First-principles data

The W(Sb) defect in orthorhombic antimony(III) selenide (on the 4c site with 5 Se neighbours at a mean 2.84 Å) was studied in DD-RSH-CAM (remark: this charge state isn't settled), where its distance from the W atom to its nearest neighbour, Se (charge +3) equals 2.27 Å, its displacement of the W atom from the lattice site (charge +3) equals 0.73 Å, its distance from the W atom to its nearest neighbour, Se (charge +2) equals 2.27 Å, its displacement of the W atom from the lattice site (charge +2) equals 0.78 Å, its distance from the W atom to its nearest neighbour, Se (charge 0) equals 2.48 Å and its displacement of the W atom from the lattice site (charge 0) equals 0.29 Å.